Simulation summary

Formula  Symmetry  Case  Theory  Result  experiment
4H-Si  -  +1% biaxial strain in the (11-20) plane  GFN1-xTB (tight binding)  calculated band gap 0.50 eV  unstrained Si (crystalline, Fd-3m): band gap = 1.1 eV
Sn2SeTe  R-3m, no. 166  +3% uniaxial strain along [1-100]  PBE  atomic volume 30.6 Å3/atom  -